Simulation summary

Q: What does RPBE//r2SCAN+rVV10 give for N-covered Al(100) at a coverage of 6.3 N atoms/nm², starting from the clean surface (1.27 nm² cell) (remark: a rebuilt layer, which a real surface needn't reach; r2SCAN+rVV10 missed its lab check on level shifts)?
A: The work function is 3.70 eV and the ΔWF vs. unmodified surface is -0.54 eV.

Task: estimate the harmonic transition-state theory on rev-vdW-DF2 result for *COOH → *CO2 + *H on CO*-precovered Ru(10-15), 8.9 CO* nm⁻² (1.35 nm² cell) (remark: this method missed its lab check on clean surfaces' barriers; the layer rearranges into a higher form than its reference, and a lower one may exist; the search may have missed a lower arrangement of the layer).
Answer: log10(k_1/s⁻¹), forward step, T = 200 °C 5.0, log10(k_1/s⁻¹), forward step, T = 300 °C 6.3, log10(k_1/s⁻¹), forward step, T = 400 °C 7.3 and base-10 logarithm of the per-site reverse rate constant in s⁻¹ at 300 °C and unit coverages 4.1

Task: estimate the harmonic transition-state theory on optB88-vdW//rev-vdW-DF2 result for the reaction Co(Me-amd)2* → Co(CH3NC(CH2)NCH3)(Me-amd)* + H* on Si-terminated CoSi2(111) precovered with 8.1 Cl per nm² (1.49 nm² cell, Me-amd: N,N'-dimethylacetamidinate) (remark: the same calculation in rev-vdW-DF2 missed its lab check on clean surfaces' barriers; the surface itself rearranges; includes a transfer of charge that depends on the cell, and is probably overstated; may be too fast, as any rise to the separated fragments isn't counted).
Answer: log10(k_1/s⁻¹), forward step, T = 200 °C -13.6, log10(k_1/s⁻¹), forward step, T = 300 °C -9.3 and log10(k_1/s⁻¹), forward step, T = 400 °C -6.2

Q: What does HISS give for substitutional Hf on the Ga site (Hf_Ga) in zincblende gallium phosphide (net spin 0 μB at charge +1 and 1 μB at charge 0) (remark: this method missed its lab check)?
A: The (0/+) CTL above the VBM is 1.74 eV and the (0/+) CTL below the CBM is 0.80 eV.

Task: estimate the ωB97M-V/SMD//B3LYP-D4 result for Ge-Ge bond cleavage by F⁻ in the germanium cluster model Ge(OH)2F-GeH3 in water (3 further explicit waters, etchant at 1 mol/L, associative path) (remark: this method missed its lab check).
Answer: reactant complex (RC) electronic energy relative to infinitely separated reactants -52.3 kJ/mol, ΔE_el(separated reactants → TS1, Ge–O formation + H transfer) 54.0 kJ/mol, electronic energy of the first intermediate (adduct) relative to the separated reactants -42.6 kJ/mol, electronic energy of transition state 2, where the germanium–fluorine bond forms, relative to infinitely separated reactants 28.5 kJ/mol, E_elec rel. to isolated reactants (2nd intermediate, adduct) -15.0 kJ/mol and electronic energy of the third transition state relative to the separated reactants (Ge-Ge breaks) 65.7 kJ/mol

Task: estimate the DFT (r2SCAN) result for Os on Ga's site in CuAu-I ordered InGaAs2 [P-4m2] (In and Ga in alternate (001) planes (the real alloy is mostly random), charge +1, atom: Ga with 4 As at 2.47 to 2.54 Å, 4.1 Å from the defect).
Answer: ground-state q_Bader(Ga) 0.66 e and change in Ga Bader charge relative to the perfect crystal -0.02 e

Task: estimate the RPBE//r2SCAN+rVV10 result for the reaction Sn-O-H* + Ti(OMe)4 → Sn-O-Ti(OMe)3* + MeOH (next cycle's ligand exchange; following O-H* + SnCl4 → O-SnCl3* + HCl and then O-SnCl3* + H2O → O-SnCl2(OH)* + HCl and then O-SnCl2(OH)* + H2O → O-SnCl(OH)2* + HCl and then O-SnCl(OH)2* + H2O → O-Sn(OH)3* + HCl; the grafted Sn is bonded to one O and one OH of the surface) on hydroxylated α-cristobalite SiO2(101) (single silanols, 4.9 OH/nm²) (1.63 nm² cell) (remark: not checked against measurements; other bonds change too; the starting surface has a lower form).
Answer: reaction energy from separated reactants to separated products 0.32 eV, ΔE (separated reactants → adsorbed products, before desorption) 0.19 eV and ΔE_des (gaseous product) 0.13 eV

Task: estimate the HSE06 on r2SCAN+rVV10 geometries result for the NbOI2-type ZrOI2 monolayer (relaxed from a polar start) (remark: not checked against measurements; it has no polar well).
Answer: calculated bandgap 1.91 eV

Task: estimate the r2SCAN+rVV10 result for a Cl atom (in Cl2S, which has no bond to the surface; bonded to S; one of 2 alike) of reacted SOCl2 (split into Cl2S (with no bond to the surface) and O (on Si)) on Si(100)(2×1) with 0.5 ML OH and 0.5 ML H paired on each dimer, with OH confined to one side of the row (coverage 0.85 per nm²) (remark: the surface is metastable, as it has a lower form; other products may be lower).
Answer: r(Cl-S) 2.03 Å and perpendicular height above the outermost heavy atom of the adsorbate-free substrate 2.4 Å

Task: estimate the PBEsol on HSE06 geometries result for P on Si's site next to P on Si's site in HfSiO4 [I41/amd] (charge +1, spin 1/2, about C1 symmetry, nucleus: P with 4 O at 1.60 to 1.68 Å, part of the defect and with the most spin) (remark: this charge is never the stable one; the isotropic part lacks core polarization; in a test radical the isotropic part was over 25% off the all-electron value).
Answer: ³¹P Fermi contact hyperfine constant 2774 MHz and axial hyperfine parameter b of phosphorus-31 (with A∥ = a + 2b) 112 MHz

Q: What does DD-r2SCAN give for substitutional C on the O site (C_O) in monoclinic zirconia (on the O site with 3 Zr neighbours at a mean 2.09 Å, net spin 2 μB at charge +2 and 1 μB at charge +1, in a metastable form at charge +2) (remark: one charge is never the lowest (negative U); the host also self-traps holes; such barriers missed their lab check, and real ones can be far lower)?
A: The classical hole trapping barrier from configuration-coordinate potential energy curves, defect charge +1 before capture is 1.14 eV and the Marcus barrier height for hole trapping at the defect with charge +1 is 1.17 eV.

Task: estimate the ωB97X-D3(BJ) result for gaseous Ta(CH3C(O)O)(CH3)3Cl.
Answer: μ_tot 3.96 D

Task: estimate the HSE06-D3(BJ)//r2SCAN+rVV10 result for the etch step (*C)3CH + H2O(g) + H2O(g) → (*C)3C(OH) + H2(g) + H2O(g) (H2O replacing H, with a second H2O as the proton's relay) on fully H-terminated diamond(111) (1 ML, one H per top-layer C) (0.88 nm² cell) (remark: not checked against measurements).
Answer: reaction energy from separated reactants to separated products 0.97 eV

Task: estimate the DFT (r2SCAN) result for an O atom (bonded to 3 In and 1 Ga; 3.81 Å from the defect) at an O vacancy with one H 2.7 Å away (charge -1; as H on metal; the missing O was bonded to 1 In and 3 Zn; the metals nearest to the vacant site are In at 1.4 Å, Zn at 2.2 Å, Zn at 2.4 Å, Zn at 3.0 Å and In at 3.2 Å) in amorphous InGaZnO4 (remark: not checked against measurements; a learned potential made the glass; metals trap two of the electrons, and in HSE06 such forms are almost never as stable as charge +1; includes a lasting rearrangement of the glass; without the cell's charged background, about 0.2 eV higher per unit of positive charge; with the core hole its sign may differ).
Answer: O 1s BE shift (initial state only) vs. mean O BE of the defect-free film -0.05 eV and initial-state oxygen 1s core-electron binding energy minus that of the same atom without the defect -0.04 eV

Task: estimate the hybrid DFT (HSE06) result for substitutional Co on the La site (Co_La) in A-type lanthanum oxide (charge 0, spin 2, about Cs symmetry, nucleus: Co with 4 O at 1.83 to 1.95 Å, part of the defect and with the most spin).
Answer: spin-up minus spin-down electron count in the atom's Voronoi cell 3.113 electrons, l = 0 projected spin population in the atom's PAW sphere 0.009 electrons, integrated p spin density inside the atomic PAW sphere 0.056 electrons and d-orbital spin population in the atom's PAW sphere 2.995 electrons

Q: What does r2SCAN+rVV10 on rescaled rev-vdW-DF2 geometries give for I_Sc in ScSi(010) (Sc termination, depth 2.6 Å) (axes c < a < b) (remark: the same calculation in rev-vdW-DF2 missed its lab check on pure metals; reference state: run without spin, though it may be magnetic; reference state: metastable, as a structure with a displaced host atom lies lower)?
A: The segregation energy ΔE_seg referenced to a like site 4.8 Å beneath the surface (negative values favour this site) is -0.04 eV.